First-principles data

Task: estimate the HISS result for Si on Ga's site with added H near the interface of Al2O3 on GaN(0001) (0.9 Å into the GaN from interface 1, the Ga face, (0001), of GaN against Al2O3) (remark: one site in one model; shallow levels aren't counted; the passivant doesn't stay bonded at the defect).
Answer: equilibrium trap charge state with the Fermi level at Ev of GaN 2 e and stable charge state for the Fermi level at the GaN conduction band minimum 0.00 e

Task: estimate the r2SCAN+rVV10 on rescaled rev-vdW-DF2 geometries result for a layer of atomic F on the Si-terminated ZrSi2(021) surface (axes c < a < b, 9.8 F atoms/nm²) (remark: the same calculation in rev-vdW-DF2 missed its lab check on pure metals).
Answer: reaction energy per F atom for HF(g) → F* + ½ H2(g), negative if exothermic -1.40 eV

Task: estimate the r2SCAN+rVV10 on rev-vdW-DF2 geometries result for an ordered monolayer of the phosphonic acid C8H19O3P (R-PO(OH)2 → RPO3H* + ½ H2, R = octyl) on bare (100) surface of ZrN (4.77 molecules per nm², 1 per cell) (remark: not checked against measurements).
Answer: monolayer formation energy per molecule from the uncoated substrate and the vapor (negative values favorable) -4.78 eV and bare-surface work function Φ0 2.28 eV

Task: estimate the ωB97M-V//r2SCAN+rVV10 result for the etch step (*Ge)3Ge(OCH3) + HF(g) → (*Ge)2GeF(OCH3) + *GeH (HF breaking the Ge-Ge back bond) on Ge(111) with a full layer of H, one on each top Ge atom (1.25 nm² cell) (remark: not checked against measurements).
Answer: adsorption energy E_ads prior to reaction, with negative values for exothermic adsorption -0.54 eV and reaction energy referenced to the separated reactants 0.32 eV

Q: What does rev-vdW-DF2 give for the band of the bend of NH bonded to two Si (mixed with the antisymmetric Si-N stretch of NH bonded to two Si; 5 modes per cell) at the reacting site after the step N-H* + HfCl4 → N-HfCl3* + HCl on β-Si3N4(10-10) with 4.5 NH2 and 4.5 NH per nm² (1.3 nm² cell) (remark: not checked against measurements; the product may have lower forms)?
A: The per-cell infrared absorption intensity for light polarized normal to the surface is 3.0 km/mol.

Task: estimate the r²SCAN result for Mg-doped polar orthorhombic HfO2 (Pca2₁) with Mg on 6.25% of cation sites and charge-compensating vacancies on 3.12% of O sites ((001) film at -2% biaxial strain, one quasi-random Hf30Mg2O62 cell) (remark: not checked against measurements).
Answer: calculated band-gap energy (counting any defect levels) 4.40 eV

Task: estimate the r2SCAN+rVV10 result for the reaction O-H* + Sn(NMe2)4 → O-Sn(NMe2)3* + HNMe2 (first ligand exchange) on Si(100)-(2×1) with each dimer carrying OH on one atom and H on the other, OH always on the same side of the row (1.18 nm² cell) (remark: this method missed its lab check on barriers; a lower path may exist).
Answer: Ea from the adsorbed state 0.08 eV, transition-state energy relative to the separated reactants -1.17 eV, Eb,rev referenced to the adsorbed products 0.73 eV and overall activation energy, largest rise from any state to a later one, with desorption included 0.59 eV

Task: estimate the rev-vdW-DF2 result for an ordered monolayer of the amine C8H19N (R-NH2 → RNH2*, R = octyl) on bare (10-10) surface of GaN (4.06 molecules per nm², 2 per cell) (remark: this kind of calculation missed its lab check; such changes were mostly too negative; protons moved, so the layer isn't quite the equation's product).
Answer: vacuum level shift ΔE_vac on coating, excluding band bending -1.58 eV

Task: estimate the PBEsol (partly with r2SCAN force constants) + T-matrix and Boltzmann transport result for P on O's site in bixbyite In2O3 (Ia-3) (charge +3, P relaxed off the site, like an interstitial beside a vacancy, no free-carrier scattering, 1e20 defects/cm³) (remark: the same calculation in r2SCAN missed its lab check on dopants that give free carriers).
Answer: mean phonon-defect scattering rate at 0.5 THz (mass perturbation only) 0.00029 ns⁻¹, mean phonon-defect scattering rate at 1 THz (mass perturbation only) 0.0044 ns⁻¹, mean phonon-defect scattering rate at 1.5 THz (mass perturbation only) 0.022 ns⁻¹, mean phonon-defect scattering rate at 2 THz (mass perturbation only) 0.073 ns⁻¹, mean phonon-defect scattering rate at 3 THz (mass perturbation only) 0.25 ns⁻¹ and mean phonon-defect scattering rate at 4 THz (mass perturbation only) 0.33 ns⁻¹

Task: estimate the DD-PBE0 on HSE06 geometries result for a Sr-on-Ga substitution in monoclinic gallium sesquioxide (charge 0, spin 1/2, on the Ga site with 6 O at a mean 2.00 Å, about C1 symmetry, nucleus: Ga with 6 O at 1.93 to 2.06 Å, 4.1 Å from the atom with the most spin) (remark: a lower, rearranged state exists).
Answer: CQ(⁶⁹Ga) 18.1 MHz and spin density integrated over the atom's Voronoi cell 0.001 electrons

Task: estimate the PBEsol on r2SCAN geometries result for Bi_Ti substitutional defect in amorphous TiSi (mean over sites) (remark: not checked against measurements; a learned potential made the glass; some hops differ from the host atom's; sites were chosen for an easy hop of the host's atom).
Answer: Eb(solute–V_Ti), neighbouring pair, positive for attraction 0.22 eV

Task: estimate the HSE result for O vacancy in the vicinity of the a-SiO2/a-La2O3 interface (3.3 Å into the amorphous SiO2 from interface 2, at a site bonded to 2 Si) (remark: one site in one model; shallow levels aren't counted; a nearby site is lower; a lower state of another sort isn't counted).
Answer: stable charge state at the VBM of amorphous La2O3 2 e and defect charge state with the Fermi level at the conduction band edge of amorphous La2O3 0.00 e